DFT results

Si(111), with one OH on each top Si atom, ordered monolayer of the aminosilane C16H37NSi (O-H* + R-SiMe2(NMe2) → O-SiMe2R* + HNMe2, R = dodecyl), 2.61 molecules/nm², 1 per cell
functional: r²SCAN+rVV10 on rev-vdW-DF2 geometries
remark: not checked against measurements
reaction energy per molecule (from the uncoated surface and the gas, negative if favourable): -1.59 eV